Computed values

With HSE, we obtain for a (100)-oriented MgLaNO surface (Pca21) (thickness t = 11.4 Å) a computed bandgap energy of 2.52 eV.